Within r2SCAN, rhombohedral AlScGa2O6 (R3, no. 146) (R3 order with 12% unlike pairs) (remark: doubtful: it includes the strain energy of another functional's geometry) is found to have an energy per atom referenced to the R3-ordered phase with 75% unlike pairs of 5.087 meV atom⁻¹.
In2GaAlS6 (R3) (R3 order with 12% unlike pairs) was studied in PW91 (remark: doubtful: it includes the strain energy of another functional's geometry), where its energy per atom referenced to the R3-ordered phase with 75% unlike pairs equals 0.510 meV atom⁻¹.